Calculated properties

compound & system & functional & remark & ε(+4/+2) − E$_{VBM}$, a-ZrO$_{2}$ [eV] \\
\hline
N-decorated O vacancy near the interface of amorphous ZrO$_{2}$ on amorphous Al$_{2}$O$_{3}$ & a-Al$_{2}$O$_{3}$ side of interface 1, d = 0.1 Å & r²SCAN & one site in one model; the glass itself may hold the carrier; a nearby site is lower; a lower state of another sort isn't counted; includes a wider rearrangement of the stack; an unsure charge correction; the same calculation in HSE06 missed its lab check & 0.22 \\